DFT results

Compound, Case, Theory, Remark, Shortest Sn-Sn distance within the cluster [Å], Shortest distance to a surface N atom [Å], Net Bader charge on the cluster [e], Net Hirshfeld spin moment on the cluster [μB], Adhesion energy against the free cluster frozen in this shape (positive if bound) [eV]
"4-atom Sn cluster on the β-Si3N4(10-10) surface with NH2 and NH groups at 4.5 and 4.5 per nm², respectively", minimum-energy piled-up or vertical arrangement, r2SCAN+rVV10, may include a change of the surface itself, 2.78, 2.34, -0.02, 0.0, 1.49